Computed values

When CuAlHf2N4 (space group P3m1) is calculated with r2SCAN, the mean atomic volume is 12.2 Å³ per atom.
When CaYZn4 (space group Imm2) is calculated with r2SCAN, the average vacancy-set energy is 1.43 eV.
When the Th5Bi3 (11-22) surface (space group P63/mcm) is calculated with r2SCAN+rVV10, the WF is 3.32 eV.
When La3ThW6O24 (space group P1) (no spin) is calculated with HSE06, the mean atomic volume is 15.1 Å³ per atom.
We ran HSE06 on CsDyMgSe3 (space group Cmcm) (remark: 4f levels left out) and found that its calculated VBM–CBM gap is 3.26 eV.
Experimentally, NbS2 (P63/mmc) has a density of 4.41 g/cm³ (hexagonal). We ran r2SCAN+rVV10 on 2H-NbS2 (space group P63/mmc) and found that its ρ is 4.45 g/cc and its energy above the convex hull of competing phases is -2 meV per atom.
When Pd4Pt4Sn (space group I4/mmm) is calculated with r2SCAN, the mean atomic volume is 15.5 Å³ per atom.
We ran r2SCAN+rVV10 on the Ga4SbAs3 (11-20) surface (space group P3m1) and found that its E_vac − E_VBM is 4.92 eV.
When Pd15CuBeBi7 (space group P1) (compare: mixture) is calculated with RPBE, the V_RPBE is 18.93 Å³ per atom and the formation energy computed using the RPBE functional is -0.231 eV atom⁻¹.
When BaWS4 (space group Pnma) is calculated with DD-RSH-CAM with spin-orbit coupling, the calculated VBM–CBM gap is 2.87 eV.
We ran r2SCANh on cadmium uranate (CdUO4) (space group Cmmm) and found that its calculated VBM–CBM gap is 3.26 eV.
We ran r2SCAN+rVV10 on BaCd4Al12TeSe8S12 (space group Fmm2) and found that its net magnetic moment μ is 0.00 Bohr magnetons per atom.
We ran r2SCAN on Ta6B4C5 (space group C2/m) and found that its modulus of elasticity in shear is 198 GPa and its Young's modulus (Y) is 493 GPa.
When InGa7Sb8 (space group F-43m) is calculated with r2SCAN+rVV10, the compression modulus is 54 GPa.
When NaIn7Sb7 (space group P3m1) is calculated with r2SCAN+rVV10, the ρ is 5.47 g/cc, the energy above the convex hull of competing phases is 12 meV per atom, the cohesive energy per atom is 2.84 eV atom⁻¹ and the electronic density of states at the Fermi level N(EF) is 0.02 per eV per atom.
We ran r2SCAN on the Mg6Hf9N16 (111) surface (space group P-42m) and found that its specific surface energy is 1.68 J/m2.
We ran r2SCAN on Mg3In2Si3O12 (space group P21/c) and found that its net magnetic moment μ is 0.00 Bohr magnetons per atom.
When Li5Mn3N3 (space group P-62m) is calculated with r2SCAN, the ρ is 3.12 g/cc, the energy above the convex hull of competing phases is 12 meV per atom, the cohesive energy per atom is 3.44 eV atom⁻¹ and the electronic density of states at the Fermi level N(EF) is 0.23 per eV per atom.
We ran r2SCAN+rVV10 on Sc3SbSe6 (space group C2/m) and found that its ρ is 4.77 g/cc, its energy above the convex hull of competing phases is 51 meV per atom and its cohesive energy per atom is 4.67 eV atom⁻¹.
We ran r2SCAN on La4FeIr5 (space group C2) and found that its E_form is -0.60 eV atom⁻¹.
We ran r2SCAN on LiNiAl2 (space group P4/mmm) and found that its net magnetic moment μ is 0.00 Bohr magnetons per atom.
When Be6BPO4N4 (space group Pmn21) is calculated with HSE06, the calculated VBM–CBM gap is 6.56 eV.
We ran the study of a defect in HSE06 (with r2SCAN's lattice and size correction) on an interstitial H atom (H_i) in CuHgBeAlTe4 (space group I-4) and found that its EC − ED (HSE06) is 1.31 eV, its acceptor transition level of the defect above the valence band maximum (HSE06) is 0.46 eV, its depth of the deepest CTL from the closest band edge (HSE06 hybrid functional) is 0.46 eV and its HSE06 ΔE_form(H_i, q = +1) at the top of the valence band with the chemical potential taken from H2 gas is 1.40 eV.
When CaLaAlGeTe2 (space group R-3m) is calculated with r2SCAN+rVV10, the mean atomic volume is 30.2 Å³ per atom.